r2SCAN meta-GGA predicts that Co3P (#82) has a near-Fermi-level density of states (DOS, window half-width ≈ 0.4 eV) of 0.724 states/eV per atom, a spin polarization near E_F of -55.65 % and a highest spin moment of any atom of 1.824 μ_B. DFT-LDA predicts that C34H44 (#2) (at a pressure of 3 GPa) (remark: doubtful) has a hole effective mass (harmonic mean over directions) of 3.963 m₀. r2SCAN meta-GGA predicts that a 2D sheet of CdSn5O6 (under an in-plane biaxial strain of +0.8%) (remark: doubtful) has an electron affinity (EA) of 3.17 eV. rev-vdW-DF2 gives InGa5Te3Se3 (#8) (at a pressure of 0.5 GPa) an average volume per atom of 28.0 Å3/atom.